Calculated properties

According to PBEsol, a 6-atom Mn cluster on Ag(111) (lowest form found, unreacted with the surface) (remark: the same calculation in r2SCAN+rVV10 missed its lab check) has an island binding energy per atom with respect to well-separated adatoms (> 0 if bound) of 0.61 eV, an energy to remove one atom from the cluster as an isolated adatom of 0.86 eV, an E_b = (E_slab + n E_atom − E_cluster/slab)/n of 2.92 eV, an energy required to break up into separate 4- and 2-atom clusters on the surface of 1.50 eV and an energy required to break up into separate 3- and 3-atom clusters on the surface of 1.40 eV.

According to rev-vdW-DF2, In_3 cluster on monolayer MoSe2 (most stable structure located, not reacted with the substrate) (remark: the same calculation in r2SCAN+rVV10 missed its lab check) has an island binding energy per atom with respect to well-separated adatoms (> 0 if bound) of 0.31 eV, an energy to remove one atom from the cluster as an isolated adatom of 0.63 eV and an E_b = (E_slab + n E_atom − E_cluster/slab)/n of 1.48 eV.

According to PBEsol, a 3-atom Co cluster on β-Si3N4(10-10) with 4.5 NH2 and 4.5 NH per nm² (lowest form found, unreacted with the surface) (remark: the same calculation in r2SCAN+rVV10 missed its lab check; may include a change of the surface itself; an atom lies within the surface; the flat form isn't level) has an island binding energy per atom with respect to well-separated adatoms (> 0 if bound) of 1.92 eV, an energy to remove one atom from the cluster as an isolated adatom of 3.16 eV, a formation energy per atom with respect to bulk metal of 2.62 eV and an E_b = (E_slab + n E_atom − E_cluster/slab)/n of 3.20 eV.

At the r2SCAN+rVV10 level, Sb_5 cluster on the clean distorted cubic TaN(100) surface (most stable structure located, not reacted with the substrate) (remark: this method missed its lab check; a larger cell may hold a lower, longer shape; the slab's magnetism may be an artefact; a soft, vacancy-free slab, unlike the real crystal) shows an island binding energy per atom with respect to well-separated adatoms (> 0 if bound) of 0.33 eV and an energy to remove one atom from the cluster as an isolated adatom of 0.12 eV.

At the PBEsol level, a 2-atom Mn cluster on bare TiC(100) (lowest form found, unreacted with the surface) (remark: the same calculation in r2SCAN+rVV10 missed its lab check) shows an island binding energy per atom with respect to well-separated adatoms (> 0 if bound) of 0.47 eV, an energy to remove one atom from the cluster as an isolated adatom of 0.93 eV and an E_b = (E_slab + n E_atom − E_cluster/slab)/n of 2.93 eV.

At the r2SCAN+rVV10 level, Au_4 cluster on monolayer MoTe2 (most stable structure located, not reacted with the substrate) (remark: this method missed its lab check) shows an island binding energy per atom with respect to well-separated adatoms (> 0 if bound) of 1.01 eV, an energy to remove one atom from the cluster as an isolated adatom of 1.66 eV, a formation energy per atom with respect to bulk metal of 1.42 eV, an E_b = (E_slab + n E_atom − E_cluster/slab)/n of 2.40 eV and an energy required to break up into separate 2- and 2-atom clusters on the surface of 1.40 eV.

At the r2SCAN+rVV10 level, In_6 adsorbed on pristine rutile TiO2(110) (most stable structure located, not reacted with the substrate) (remark: this method missed its lab check; a larger cell may hold a lower, longer shape; depends on the slab's thickness; the flat form isn't level) shows an island binding energy per atom with respect to well-separated adatoms (> 0 if bound) of -0.43 eV, an energy to remove one atom from the cluster as an isolated adatom of -0.78 eV, an E_b = (E_slab + n E_atom − E_cluster/slab)/n of 2.29 eV, an energy required to break up into separate 4- and 2-atom clusters on the surface of -0.93 eV and an energy required to break up into separate 3- and 3-atom clusters on the surface of -1.07 eV.

According to HSE06+D3(BJ)//r2SCAN+rVV10, the clean m-WO3(001) surface with an adsorbed Ir_2 cluster (most stable structure located, not reacted with the substrate) (remark: the same calculation in r2SCAN+rVV10 missed its lab check; an atom lies within the surface) has an island binding energy per atom with respect to well-separated adatoms (> 0 if bound) of 0.35 eV, an energy to remove one atom from the cluster as an isolated adatom of 0.70 eV and an E_b = (E_slab + n E_atom − E_cluster/slab)/n of 3.35 eV.

According to HSE06+D3(BJ)//r2SCAN+rVV10, a 2-atom Sn cluster on Si(111), with one H on each top Si atom (lowest form found, unreacted with the surface) (remark: the same calculation in r2SCAN+rVV10 missed its lab check; the intact adatom is only metastable; rests on an intact structure that is metastable against reacting with the surface) has an island binding energy per atom with respect to well-separated adatoms (> 0 if bound) of 0.79 eV and an energy to remove one atom from the cluster as an isolated adatom of 1.58 eV.

At the r2SCAN+rVV10 level, a 5-atom Au cluster on hydroxylated monoclinic HfO2(-111), with 2.3 terminal OH and 2.3 bridging OH per nm² (lowest form found, unreacted with the surface) (remark: this method missed its lab check) shows an island binding energy per atom with respect to well-separated adatoms (> 0 if bound) of 1.31 eV, an energy to remove one atom from the cluster as an isolated adatom of 0.84 eV, a formation energy per atom with respect to bulk metal of 1.23 eV, an E_b = (E_slab + n E_atom − E_cluster/slab)/n of 2.59 eV and an energy required to break up into separate 3- and 2-atom clusters on the surface of 0.84 eV.

At the PBEsol level, Zn_3 on clean C54 TiSi2(001) (lowest-energy isomer located, incl. any surface reaction) (remark: the same calculation in r2SCAN+rVV10 missed its lab check; may include a change of the surface itself; it reacts with the surface, and a lower structure may well be missing; the thin slab distorts; the surface is metastable, as it has a lower form) shows an island binding energy per atom with respect to well-separated adatoms (> 0 if bound) of -0.15 eV.

According to rev-vdW-DF2, a 4-atom W cluster on α-cristobalite SiO2(101) with 2.4 OSiMe3 and 2.4 OH per nm² (lowest form found, unreacted with the surface) (remark: the same calculation in r2SCAN+rVV10 missed its lab check; may include a change of the surface itself; an atom lies within the surface; rests on an intact structure that is metastable against reacting with the surface) has an island binding energy per atom with respect to well-separated adatoms (> 0 if bound) of 4.06 eV, an energy to remove one atom from the cluster as an isolated adatom of 5.62 eV, a formation energy per atom with respect to bulk metal of 4.19 eV, an E_b = (E_slab + n E_atom − E_cluster/slab)/n of 4.55 eV and an energy required to break up into separate 2- and 2-atom clusters on the surface of 5.27 eV.